Simulation summary

Crystal; System; Functional; Remark; Result
Ga vacancy near the pseudomorphic Al0.5Ga0.5N/GaN(0001) interface; 6.2 Å into the GaN from interface 1 (Ga-face (0001) GaN against Al0.5Ga0.5N), site bonded to 4 N; hybrid DFT (HSE06); one site in one model; "net spin moment of the cell at charge -1 2 Bohr magnetons; d_min(N–N) across the vacancy, q = -1 3.41 Å; peak single-atom spin from Hirshfeld population analysis, on N, in the -1 charge state 0.74 Bohr magnetons"
Sb on the Si site of a Si dangling bond with back bonds to two C and one N, near the interface of nitrided SiO2 on (11-20) 4H-SiC; 0.7 Å on the 4H-SiC side of interface 1; hybrid DFT (HSE06); one site in one model; "net spin moment of the cell at charge 0 0.00 Bohr magnetons; minimum bond length at the Sb atom (Sb–N bond), charge state 0 2.079 Å; IAO charge on the antimony atom (q = 0) 0.97 e"
Mg on Hf's site near the interface of monoclinic HfO2(001) on amorphous SiO2; 1.2 Å into the monoclinic HfO2 from interface 2, at a site bonded to 7 O; hybrid DFT (HSE06); one site in one model; "net spin moment of the cell at charge -2 0.00 Bohr magnetons; minimum bond length at the Mg atom (Mg–O bond), charge state -2 1.958 Å; IAO charge on the magnesium atom (q = -2) 1.66 e"
interstitial O near the interface of SiO2 on the polar faces of GaN; 0.2 Å into the GaN from interface 1, the Ga face, (0001), of GaN against SiO2, bonded to 2 Ga + 1 N at charge +2, bonded to 3 Ga at charge -2; hybrid DFT (HSE06); one site in one model; "net spin moment of the cell at charge -2 0.00 Bohr magnetons; minimum bond length at the O atom (O–Ga bond), charge state -2 1.859 Å; IAO charge on the oxygen atom (q = -2) -0.79 e"